Y5Ga3 (P63/mcm), (10-12) surface | r²SCAN | surface energy σ: 1.07 J/m2
InSiO3(0001) surface (P-31m) | r²SCAN | surface energy σ: 1.28 J/m2